Computed values

* Sc3InAl2N6 [P3m1], at 6 GPa: HSEsol calculated energy band gap 1.54 eV
* orthorhombic InNi₂YLu [Amm2, No. 38], (100) plane strained biaxially by +2%: GGA-PBEsol lattice constant a 3.512 Å, b 3.899 Å, unit-cell parameter c 14.25 Å, density 8.441 g/cm^3, average nearest-neighbor distance 2.627 Å, shortest bond length from Lu to its first coordination sphere 2.743 Å
* rhombohedral InSbSe₃ [R3m, No. 160], (0001) plane strained biaxially by -1.5%: MACE-MPA-0+D3(BJ) (machine-learned potential) (remark: without LO-TO splitting) highest Γ-point phonon frequency 223 cm⁻¹
* Hf2CN [C2/m], -2% uniaxial strain along [100]: GGA-PBEsol maximum first-shell bond length around carbon 2.297 Å, average strain perpendicular to the loading direction 0.478 %
* Sb₂SeTe₂, freestanding sheet: DFT-LDA calculated Eg^dir 0.831 eV
* orthorhombic BiInAg₆ [Pmm2, No. 25]: r²SCAN mean density of states in a window of roughly ±0.2 eV centred on EF 0.298 states/eV per atom
* orthorhombic HfSi₂O₆ [C222, No. 21]: GLLB-SC calculated Eg^dir 9.498 eV
* otavite (CdCO₃) [R3̄c, No. 167], (0001) plane strained biaxially by +4.5%: GGA-PBEsol strain perpendicular to the (0001) plane -6.477 %